Simulation summary

GaN channel with a Ti₀.₉Hf₀.₁O₁.₂₂N₀.₅₂ dielectric; dielectric-dependent PBE0 (remark: a learned potential made the glass); calculated gate dielectric bandgap: 3.217 eV
Si channel with a Sc₀.₇Hf₀.₃O₁.₆₅ dielectric; dielectric-dependent PBE0 (remark: a learned potential made the glass; this method failed its lab check); calculated gate dielectric bandgap: 5.967 eV
Si channel with a Sm₀.₉Ti₀.₁O₁.₅₅ dielectric; dielectric-dependent PBE0 (remark: a learned potential made the glass; this method failed its lab check; 4f levels left out); calculated gate dielectric bandgap: 5.410 eV
4H-SiC channel with a Ti₀.₈Hf₀.₂O₂ dielectric; dielectric-dependent PBE0 (remark: a learned potential made the glass); calculated gate dielectric bandgap: 4.806 eV
GaN channel with a Pr₀.₇Ba₀.₃O₀.₈₂N₀.₃₅ dielectric; dielectric-dependent PBE0 (remark: a learned potential made the glass; 4f levels left out); calculated gate dielectric bandgap: 2.498 eV
4H-SiC channel with a Si₀.₆Hf₀.₄O₁.₂₂N₀.₅₂ dielectric; dielectric-dependent PBE0 (remark: a learned potential made the glass); calculated gate dielectric bandgap: 5.846 eV
WS₂ monolayer channel with a Si₀.₉Sc₀.₁O₁.₉₅ dielectric; dielectric-dependent PBE0 (remark: a learned potential made the glass; this method failed its lab check); calculated gate dielectric bandgap: 9.127 eV
WSe₂ monolayer channel with an AlO₀.₃₃N₀.₇₈ dielectric; dielectric-dependent PBE0 (remark: a learned potential made the glass; this method failed its lab check); calculated gate dielectric bandgap: 4.363 eV
Ge channel with a Ti₀.₆Al₀.₄O₁.₈ dielectric; dielectric-dependent PBE0 (remark: a learned potential made the glass; this method failed its lab check); calculated gate dielectric bandgap: 5.346 eV
amorphous Mg0.7Al0.3O1.15 on GaN; dielectric-dependent PBE0 (remark: a learned potential made the glass); calculated gate dielectric bandgap: 6.147 eV